Simulation summary

formula & symmetry & system & functional & remark & result \\
\hline
a-InGaZnO (In:Ga:Zn = 1:1:4) & - & O atom (bonded to 1 Ga and 3 Zn at 1.83 to 2.46 Å), defect-free, melt-quenched sample 6 & LAK on r2SCAN geometries & such values missed their lab check; a learned potential made the glass & ¹⁷O C_Q 4.03 MHz \\
amorphous Al2O3 on bixbyite In2O3(001) & - & O atom (bonded to 1 W at 1.77 Å and 1 In at 2.19 Å with an angle of 147°; bonded to the added W; 0.6 Å into the bixbyite In2O3 from the interface) at W on In's site with added H (charge +3; spin moment 1 μB; at the interface) in a stack & HSE06 & one small model of the interface; includes a wider rearrangement of the stack & IAO atomic charge of oxygen in the electronic ground state -0.65 e \\
fivefold site of ScF3(100) & - & ligand transfer F* + SiHCl(CH3)2 → Cl* + SiHF(CH3)2, which hands Cl to a top Sc atom (originally bonded to 5 F), periodic surface cell, 1.62 nm² in area & HSE06-D3(BJ)//r2SCAN+rVV10 & not checked against measurements & pre-reaction adsorption energy, negative for a bound state -1.02 eV; reaction energy from the separated reactants to the separated products -0.26 eV; reaction energy to the adsorbed products, referenced to the separated reactants, excluding desorption -1.03 eV; product desorption energy 0.77 eV \\
3C-SiC (F-43m) with Be on 6.25% of the Si sites (3.0×10²¹ cm⁻³) & - & periodic array of neutral dopants, at the undoped r2SCAN lattice, site symmetry -43m, no spin-orbit coupling & r2SCAN & not checked against measurements; another form is close in energy, and other methods may prefer it & penetration of the Fermi level into the valence band of the impurity-free host with as many holes in a uniform negative background 0.427 eV \\
reaction Ni(acac)2(g) + SiH4(g) → NiSi(s) + 2 Hacac(g) + H2(g) & - & Hacac: acetylacetone (enol), acac: acetylacetonate & RPBE//rev-vdW-DF2 & this method missed its lab check, putting depositions too far uphill & reaction energy without zero-point or thermal corrections -1.56 eV; ΔG_rxn (200 °C, each gas at 1 bar) -2.24 eV; ΔG_rxn (300 °C, each gas at 1 bar) -2.39 eV; ΔG_rxn (400 °C, each gas at 1 bar) -2.53 eV \\
amorphous SiBCN containing 8 atomic percent hydrogen (modeled as Si28B24N54C8H10) & - & one NO molecule, deepest energy well in a single cell, centered 2.7 Å from the closest atom of the undisturbed matrix, with a closest contact of 2.48 Å between O and H & r2SCAN+rVV10 & not checked against measurements; the glass is a bond-switching model; the search can miss sites where the gas takes an electron or reacts; for the intact gas, which may also react with the glass & E(host + dissolved gas) − E(host) − E(free gas) -0.48 eV; ΔZPE of dissolution 0.03 eV \\
Si2CN4 & Aea2, #41 & Pt on the C site (PtC) & r2SCAN with HSE06 band edges + a polaron self-interaction correction & spin-orbit coupling matters here, and is left out; less sure for a partly filled d or f shell; the host's gap may be too narrow & (0/+) defect level above the top of the valence band 0.68 eV; (0/+) defect level below the bottom of the conduction band 5.10 eV \\
diamond-cubic Ge & Fd-3m & Al on Ge's site next to N on Ge's site, in its lowest form at each charge & HSE06 & - & formation energy change ΔE_form of the defect in charge state 0 for a -1.5% hydrostatic change in cell volume -188 meV; formation energy change ΔE_form of the defect in charge state 0 for a +1.5% hydrostatic change in cell volume 178 meV; E_f(ε) − E_f(0) for charge state q = 0, biaxial strain ε = -2% in the (001) plane, most favorable orientation -347 meV; E_f(ε) − E_f(0) for charge state q = 0, biaxial strain ε = +2% in the (001) plane, most favorable orientation 290 meV; ΔE_form (-1% strain, uniaxial stress ∥ [110], q = 0, most stable orientation) -84 meV; ΔE_form (+1% strain, uniaxial stress ∥ [110], q = 0, most stable orientation) 71 meV \\
a free-standing (-111) film of 6 cation layers cut from monoclinic (P21/c) Hf0.5Zr0.5O2 & - & Hf and Zr in alternate planes, 2×1 cell, bare, doped with 2 La for Hf and 1 O vacancy per 88 Å² cell, dopants in the second cation layer & r2SCAN+rVV10 & not checked against measurements & mean bond-vector displacement upon doping in cation plane 1 from the face nearest the dopants 0.19 Å; mean bond-vector displacement upon doping in cation plane 2 from the face nearest the dopants 0.30 Å; mean bond-vector displacement upon doping in cation plane 3 from the face nearest the dopants 0.09 Å; mean bond-vector displacement upon doping in cation plane 4 from the face nearest the dopants 0.04 Å; mean bond-vector displacement upon doping in cation plane 5 from the face nearest the dopants 0.02 Å; mean bond-vector displacement upon doping in cation plane 6 from the face nearest the dopants 0.01 Å \\
H–I bond scission of HI* to H* + I* over the Si termination of CoSi2(111) & - & - & RPBE//rev-vdW-DF2 & not checked against measurements & reaction energy E_rxn, non-interacting separate adsorbates -1.26 eV \\
hydroxylated α-Al2O3(0001), with 15.3 bridging OH per nm² & - & reaction O-H* + (O)2Ta(NMe2)3* → (O)3Ta(NMe2)2* + HNMe2 (later ligand exchange; following O-H* + Ta(NMe2)5 → O-Ta(NMe2)4* + HNMe2 and then O-H* + O-Ta(NMe2)4* → (O)2Ta(NMe2)3* + HNMe2; the grafted Ta is bonded to two O and one OH of the surface), 1.37 nm² cell & r2SCAN+rVV10 & - & ZPE correction to the forward activation energy -0.08 eV; ZPE correction to the reaction energy, to the separated products -0.05 eV \\
clean AlN(10-10) surface & - & C atom (in C2H6N; bonded to 3 H and N; C-N 1.45 Å) of reacted ZrCp(NMe2)3 (split into C9H17N2Zr (on Al and N) and C2H6N (on Al)), 0.59 nm⁻² coverage & r2SCAN+rVV10 & other products may be lower & minimum bond distance r_min(C–H) 1.09 Å; maximum C–H bond length 1.10 Å; height relative to the topmost heavy atom of the surface before adsorption 2.6 Å \\
zinc blende GaAs & F-43m, #216 & O–Zn complex (OAs–ZnGa), charge 0, C3v symmetry, local vibrational mode: the 2nd highest of 2 & HSE06 at r2SCAN's lattice & may lie within the host's longitudinal optical band & harmonic vibrational frequency (64-site supercell, single k-point) 293 cm^-1 \\
prereaction complex for gas-phase formation of SiHI2N(CH3)2 and H2 from SiH2I2 and HN(CH3)2 by protonolysis & - & spin-zero state & ωB97M-V//ωB97X-D3(BJ) & not checked against measurements & enthalpy relative to the separated reactants at 298 K -35.8 kJ/mol \\
gaseous Ti(NEt2)4 & - & name: tetrakis(diethylamido)titanium & ωB97M-V//ωB97X-D3(BJ) & not checked against measurements & ionization energy without geometry relaxation 7.18 eV; adiabatic ionisation energy 6.64 eV; adiabatic electron affinity (EA_a) 0.70 eV; anion vertical electron detachment energy (VEDE) 1.16 eV \\
Ti(CH3)2Cp2 adsorbed on Si-terminated C54-TiSi2(111) precovered with 8.8 Cl per nm² & - & slab area 1.82 × 10⁻¹⁴ cm² per cell & optB88-vdW//rev-vdW-DF2 & the same calculation in rev-vdW-DF2 missed its lab check on clean surfaces; the surface itself rearranges; the layer rearranges into a lower form than its reference; may include a further rebuilding of the surface & surface binding energy of the adsorbate, Eb (negative if bound) -0.98 eV \\